Computed values

Al4IrSi2Sr in #123 / r2SCAN / plasma frequency ωp: 3.39 eV / root mean square (RMS) electron velocity on the Fermi surface: 6.21 ×10⁵ m/s / electrical resistivity times electron MFP: 28.3 ×10⁻¹⁶ Ω m² / smallest intraband plasma frequency: 2.86 eV / largest intraband plasma frequency: 3.63 eV / resistivity–mean free path product along the best axis: 24.9 ×10⁻¹⁶ Ω m²